tetragonal Ag2AlBSe4 [I-4, tetragonal]
functional: GGA-PBEsol
electron effective mass m*: 0.13 m_e

cubic hafnium sulfide (HfS2) [Fd-3m, cubic]
functional: r²SCAN
G_VRH: 33.80 GPa
E_VRH: 82.57 GPa
c11: 81.42 GPa
c12: 33.42 GPa
c44: 42.51 GPa
isotropic Poisson ratio (VRH): 0.222

tetragonal vanadium sulfide (V5S4) [I4/m, tetragonal], Sb_V (12-fold site), substitution level 1/15
functional: WC
D(E) averaged from about 0.4 eV below to about 0.4 eV above E_F: 0.783 states/eV per atom

Cr3Ir [Pm-3n], Sn substituting for Ir, 25% Sn
functional: HSE06
D(E) averaged from about 0.4 eV below to about 0.4 eV above E_F: 0.694 states/eV per atom

AlB3P2As2 [P3m1], neutral As vacancy (3-fold site), 32-atom cell
functional: HSE06
D(E) averaged from about 0.4 eV below to about 0.4 eV above E_F: 0.045 states/eV per atom

rhombohedral NiAuSn6 intermetallic [R-3, rhombohedral], (10-10)-oriented surface, 9.2 Å thick film
functional: PET-OMat-S (machine-learned potential)
surface energy: 0.44 J/m2

KSO4 [P-1], neutral O vacancy (site 3 of 4), 24-atom cell, from the pure elements
functional: GGA-PBEsol
E_f: 2.45 eV

tetragonal Ag8Ga intermetallic [I4/mmm, tetragonal], (100)-oriented surface, 8.5 Å thick film
functional: HSE06
calculated E_gap: 0.00 eV

monoclinic In5Ga2P5As2 [Cm, monoclinic], neutral Va_As (next to 3 Ga and 1 In), 42-site supercell
functional: r2SCAN+D3(BJ)-ATM
remark: doubtful
net spin magnetic moment per cell: 0.333 μ_B
highest spin moment of any atom: 0.045 μ_B

HfPdNi [I4mm], (110) surface, 9.3 Å film
functional: r²SCAN
vacuum work function: 4.24 eV

Li2SnS3 [Cc]
functional: HSE06
calculated E_gap: 3.19 eV
observed: Li2SnS3 (monoclinic, C2/c): band gap = 2.38 eV

CsRb3Pd2H8 [P-4]
functional: HSE06
remark: doubtful: it includes the strain energy of another functional's geometry
formation enthalpy: -0.35 eV atom⁻¹